At the r²SCAN+rVV10 level, Sr₄Ni₁₁O₂₅ [P-1, no. 2] (remark: the magnetic order is undecided) shows a maximum local magnetic moment of 1.53 μB, a μ_0M_s of 0.00 T, a Fermi-level spin polarization magnitude of 0.0 % and an energy of the lowest non-ferromagnetic order relative to the ferromagnetic state of -1 meV per magnetic atom.
According to r²SCAN+U, NiFe₂F₆ [P1, no. 1] has a volume per atom of 12.8 Å^3/atom.
At the r²SCAN+rVV10 level, SiNHCl₇ [P1, no. 1] shows a net magnetization of 0.00 μ_B/atom.
According to r2SCAN, VCoGa₈ [P4/nmm, no. 129] has a ρ of 6.33 g/cc, an energy relative to competing phases of 44 meV/atom, an atomization energy per atom of 3.35 eV atom⁻¹ and a total DOS at the Fermi energy of 0.36 per eV per atom.